Computed values

Q: What does time-dependent r²SCAN give for dithorium trisulfide in #62?
A: The main peak of electron energy loss by TDDFT is 27.6 eV.

Q: What does time-dependent LDA give for B$_{12}$Li$_5$Si$_2$ in #11?
A: The main peak of electron energy loss by TDDFT is 18.8 eV.

Q: What does time-dependent r²SCAN give for C$_{12}$N$_4$Si$_{15}$ in #217?
A: The main peak of electron energy loss by TDDFT is 22.9 eV.

Task: estimate the time-dependent r²SCAN result for BPt$_2$ in #136.
Answer: main peak of electron energy loss by TDDFT 29.8 eV

Task: estimate the time-dependent r²SCAN result for OsReRu in #63.
Answer: main peak of electron energy loss by TDDFT 30.3 eV

Q: What does time-dependent r²SCAN give for AlRu$_2$Si in #225?
A: The main peak of electron energy loss by TDDFT is 24.6 eV.

Q: What does time-dependent r²SCAN give for Re8OsPt in Pm?
A: The main peak of electron energy loss by TDDFT is 29.2 eV.

Q: What does time-dependent r²SCAN give for W3B2C2 in P63/mmc?
A: The main peak of electron energy loss by TDDFT is 27.1 eV.

Q: What does time-dependent r²SCAN give for AlLiS$_4$Si in #112?
A: The main peak of electron energy loss by TDDFT is 17.7 eV.